Q: What does DFT (r2SCAN) give for MnFeNi2B4 (Pm)?
A: The formation energy from the elements is -0.28 eV/atom.

Task: estimate the DFT (r2SCAN) result for NiPd2GaTe2 (P63/mmc).
Answer: formation energy from the elements -0.39 eV/atom

Task: estimate the hybrid DFT (HSE06) result for ZnAs (P2₁/c, no. 14).
Answer: formation energy from the elements -0.21 eV/atom

Q: What does DFT (r2SCAN) give for Ce₂Ta₃Nb₃S₁₂ (P-62m, no. 189)?
A: The formation energy from the elements is -1.61 eV/atom.

Task: estimate the r2SCAN+rVV10 result for Cs₅SnBi₂P (Pnma, no. 62).
Answer: formation energy from the elements -0.52 eV/atom

Q: What does DFT (r2SCAN) give for Mg3TaON3 (R3m)?
A: The formation energy from the elements is -1.70 eV/atom.

Q: What does DFT (r2SCAN) give for K2MgGeO4 (Pca21)?
A: The formation energy from the elements is -2.20 eV/atom.

Q: What does r2SCAN+rVV10 give for NOF3 (R3m)?
A: The formation energy from the elements is -0.59 eV/atom.

Task: estimate the DFT (r2SCAN) result for CoRuP (P4/nmm, no. 129).
Answer: formation energy from the elements -0.35 eV/atom

Task: estimate the DFT (r2SCAN) result for Fe₂Zn (Immm, no. 71).
Answer: formation energy from the elements 0.05 eV/atom

Task: estimate the DFT (r2SCAN) result for LaRh₅ (P6/mmm, no. 191) (non-spin-polarized).
Answer: formation energy from the elements -0.33 eV/atom

Q: What does DFT (r2SCAN) give for Cu₂Si₂As₃P (C2, no. 5)?
A: The formation energy from the elements is -0.08 eV/atom.

Task: estimate the r2SCAN+rVV10 result for MgMoTeO₆ (P2₁2₁2, no. 18).
Answer: formation energy from the elements -2.05 eV/atom

Q: What does DFT (r2SCAN) give for Nd₂BeO₄ (Pna2₁, no. 33)?
A: The formation energy from the elements is -3.43 eV/atom.

Q: What does hybrid DFT (HSE06) give for NaLiZn4In2Te8 (P-42m)?
A: The formation energy from the elements is -0.66 eV/atom.

Task: estimate the DFT (r2SCAN) result for Mg₅Fe(CO₃)₆ (P-3, no. 147).
Answer: formation energy from the elements -2.08 eV/atom